1. KBa₂NbO₄(O₂) (No. 62): r²SCAN volume 19.1 Å³/atom
2. BZT (Ba₃ZnTa₂O₉): r²SCAN hole self-trapping energy 0.55 eV, depth of the self-trapped hole's level 1.79 eV